Compound, Symmetry, Theory, Result
TlKS, No. 11, r2SCAN+rVV10, m_e* (DOS) 1.0 m_0; conduction-band effective DOS at 300 K 2.5e+19 per cm³; CB1–CB2 separation 0.89 eV; effective mass of holes 1.0 m_0; valence band DOS mass 1.8 m_0; hole effective density of states (Nv) at 300 K 6.3e+19 per cm³
CoSbP2O8, No. 2, r2SCAN+U, m_e* (DOS) 1.8 m_0; conduction-band effective DOS at 300 K 6.2e+19 per cm³; energy separation to the next conduction band of the same spin 0.35 eV; effective mass of holes 25 m_0; valence band DOS mass 11 m_0; hole effective density of states (Nv) at 300 K 8.9e+20 per cm³
AsI3, No. 148, r2SCAN+rVV10, m_e* (DOS) 3.7 m_0; conduction-band effective DOS at 300 K 1.8e+20 per cm³; CB1–CB2 separation 0.01 eV; effective mass of holes 1.9 m_0; valence band DOS mass 5.6 m_0; hole effective density of states (Nv) at 300 K 3.3e+20 per cm³
Np3Se5, No. 62, r²SCAN, m_e* (DOS) 8.6 m_0; conduction-band effective DOS at 300 K 6.3e+20 per cm³; energy separation to the next conduction band of the same spin 0.00 eV; separation between the spin-up and spin-down conduction band minima 0.77 eV; effective mass of holes 1.9 m_0; valence band DOS mass 2.0 m_0
Cu2Ag2O3, No. 141, r²SCAN, m_e* (DOS) 1.7 m_0; conduction-band effective DOS at 300 K 5.7e+19 per cm³; energy separation to the next conduction band of the same spin 0.22 eV; effective mass of holes 2.5 m_0; valence band DOS mass 3.7 m_0; hole effective density of states (Nv) at 300 K 1.8e+20 per cm³
NbRb2F6, No. 164, r²SCAN, m_e* (DOS) 27 m_0; conduction-band effective DOS at 300 K 3.5e+21 per cm³; energy separation to the next conduction band of the same spin 0.00 eV; valence band DOS mass 25 m_0; hole effective density of states (Nv) at 300 K 3.1e+21 per cm³
SnWF6, C2/c, r2SCAN+U, m_e* (DOS) 9.6 m_0; conduction-band effective DOS at 300 K 7.5e+20 per cm³; energy separation to the next conduction band of the same spin 0.00 eV; separation between the spin-up and spin-down conduction band minima 0.97 eV; effective mass of holes 4.0 m_0; valence band DOS mass 5.2 m_0
BrF, No. 19, r2SCAN+rVV10, m_e* (DOS) 5.5 m_0; conduction-band effective DOS at 300 K 3.2e+20 per cm³; CB1–CB2 separation 0.00 eV; effective mass of holes 6.2 m_0; valence band DOS mass 8.0 m_0; hole effective density of states (Nv) at 300 K 5.7e+20 per cm³